## monoclinic zirconium(IV) oxide, Ca–H defect pair (Ca_Zr–H_i), charge -1, C1 symmetry, local vibrational mode: the 2nd highest of 2, a bend or wag of H across its bond to O
r2SCAN results
KE(defect H)/KE(mode): 0.97

## monoclinic HfO2 (space group P21/c), N on O's site next to Ti on Hf's site, charge +3, at a 3-fold site of O, C1 symmetry, local vibrational mode: the only one
r2SCAN results
remark: the structure may be metastable in r2SCAN
KE(defect N)/KE(mode): 0.57
normalized kinetic energy distribution (KED) weight in the mode for a neighboring O atom 1.44 Å away from the defect's N: 0.24
normalized kinetic energy distribution (KED) weight in the mode for a neighboring O atom 1.45 Å away from the defect's N: 0.17

## 4H-SiC (space group P63mc), Al on Si's site next to B on Si's site, 4H polytype, charge 0, Cs symmetry, local vibrational mode: the highest of 3, mostly of atoms other than the defect's B, in a phonon gap
r2SCAN results
remark: the structure may be metastable in r2SCAN
fraction of the mode's kinetic energy on a C atom 1.66 Å from the defect's B atom: 0.37
fraction of the mode's kinetic energy on a C atom 1.68 Å from the defect's B atom: 0.16
KE(defect B)/KE(mode): 0.09
fraction of the mode's kinetic energy on a C atom 1.61 Å from the defect's B atom: 0.06

## wurtzite AlN (space group P63mc), O on N's site next to interstitial H, charge 0, Cs symmetry, local vibrational mode: the 2nd highest of 3
r2SCAN results
KE(defect H)/KE(mode): 0.96
angle between the c axis and the displacement of the defect H atom: 78 deg

## α-quartz silicon(IV) oxide (space group P3221), C–C defect pair (C_O–C_Si), charge 0, C1 symmetry, local vibrational mode: the highest of 3, shared by the defect's C and C
r2SCAN results
fraction of the mode's kinetic energy on the defect C atom nearest to O: 0.59
mode kinetic energy fraction on the defect C closest to C: 0.33
normalized kinetic energy distribution (KED) weight in the mode for a neighboring O atom 1.33 Å away from the defect's C: 0.04
normalized kinetic energy distribution (KED) weight in the mode for a neighboring O atom 1.34 Å away from the defect's C: 0.02
polar angle of the atomic motion, measured from c, for the defect C with the shortest C–O distance: 12 deg

## beta-trisilicon tetranitride, C–Ti defect pair (C_Si–Ti_Si), charge +1, C1 symmetry, local vibrational mode: the 2nd highest of 2
r2SCAN results
KE(defect C)/KE(mode): 0.62
kinetic energy distribution (KED) fraction for the more strongly contributing of 2 N atoms located 1.39 Å from the defect C: 0.14
proportion of the vibrational mode's kinetic energy carried by an N neighbour 1.39 Å away from the C of the defect (lesser share of 2 such neighbours): 0.11
angle between the c axis and the displacement of the defect C atom: 56 deg

## diamond cubic Si (space group Fd-3m), O on Si's site, charge -1, C2v symmetry, local vibrational mode: the highest of 2, an asymmetric Si-O-Si stretch
r2SCAN results
KE(defect O)/KE(mode): 0.78
greater of the fractional contributions to the mode kinetic energy from the 2 Si neighbours 1.68 Å away from the O of the defect: 0.11
lower of the kinetic energy distribution (KED) fractions for the 2 silicon atoms 1.68 Å from the defect's oxygen: 0.11
displacement angle θ relative to ⟨110⟩ (defect O): 0 deg

## h-BN (space group P63/mmc), B on N's site next to interstitial H, at the measured lattice, charge +1, Cs symmetry, local vibrational mode: the highest of 2, mainly a stretch of B-H
r2SCAN results
KE(defect H)/KE(mode): 0.92
KE(defect B)/KE(mode): 0.07
angle between the c axis and the displacement of the defect H atom: 67 deg

## InGaZnO4 (space group P2/m), Si on Ga's site next to a vacancy of Ga, Ga and Zn ordered in rows, charge -2, C1 symmetry, local vibrational mode: the highest of 4, mainly a stretch of O-Si
r2SCAN results
normalized kinetic energy distribution (KED) weight in the mode for a neighboring O atom 1.61 Å away from the defect's Si: 0.52
KE(defect Si)/KE(mode): 0.41
normalized kinetic energy distribution (KED) weight in the mode for a neighboring O atom 1.65 Å away from the defect's Si: 0.04

## α-Al2O3 (space group R-3c), C on Al's site next to interstitial O, charge +2, C1 symmetry, local vibrational mode: the 3rd highest of 5, shared by the defect's O and C
r2SCAN results
KE(defect C)/KE(mode): 0.60
KE(defect O)/KE(mode): 0.20
normalized kinetic energy distribution (KED) weight in the mode for a neighboring O atom 1.40 Å away from the defect's C: 0.04
fraction of the mode's kinetic energy on one O atom 1.43 Å from the defect O atom: 0.03
angle between the c axis and the displacement of the defect C atom: 48 deg

## monoclinic hafnium zirconate (space group Pc), Sr–H defect pair (Sr_Hf–H_i), polar orthorhombic phase, Hf and Zr in alternate (001) planes, charge -3, C1 symmetry, local vibrational mode: the 2nd highest of 3
r2SCAN results
KE(defect H)/KE(mode): 0.96

## monoclinic gallium sesquioxide, C–C defect pair (C_O–C_O), charge -2, at a 3-fold site of O, Ci but nearly C2h symmetry, local vibrational mode: the highest of 3, shared by the defect's C and C
r2SCAN results
kinetic energy distribution (KED) fraction for one of the two C atoms in the defect: 0.49
fraction of the mode's kinetic energy on the other of the two defect C atoms: 0.49

## molybdenite (moly disulfide) (space group P63/mmc), Cl–H defect pair (Cl_S–H_i), 2H polytype, at the measured lattice, charge 0, Cs symmetry, local vibrational mode: the highest of 5, mainly a stretch of Mo-H
r2SCAN results
KE(defect H)/KE(mode): 0.99
angle between the c axis and the displacement of the defect H atom: 42 deg

## bixbyite diindium trioxide (space group Ia-3), Zn–H defect pair (Zn_In–H_i), charge 0, C1 symmetry, local vibrational mode: the 2nd highest of 3, a bend or wag of H across its bond to O
r2SCAN results
KE(defect H)/KE(mode): 0.98
displacement angle θ relative to ⟨100⟩ (defect H): 10 deg

## zinc-blende SiGe, F–O defect pair (F_i–O_i), an ordered alloy, charge -1, Cs symmetry, local vibrational mode: the 7th highest of 7 found about its light atoms, in a phonon gap
r2SCAN results
remark: the defect has a further local mode, which wasn't calculated
KE(defect F)/KE(mode): 0.39
normalised kinetic energy distribution (KED) weight of the Ge atom contributing more to the mode out of 2 nearby: 0.15
normalised kinetic energy distribution (KED) weight of the Ge atom contributing less to the mode out of 2 nearby: 0.05
KE(defect O)/KE(mode): 0.03
displacement angle θ relative to ⟨110⟩ (defect F): 11 deg

## wurtzite GaN (space group P63mc), Al on Ga's site next to interstitial F, charge +1, Cs symmetry, local vibrational mode: the 5th highest of 7, in a phonon gap
r2SCAN results
normalized kinetic energy distribution (KED) weight in the mode for a neighboring N atom 1.53 Å away from the defect's F: 0.27
fraction of the mode's kinetic energy on a nearby N atom: 0.23
KE(defect Al)/KE(mode): 0.19
KE(defect F)/KE(mode): 0.14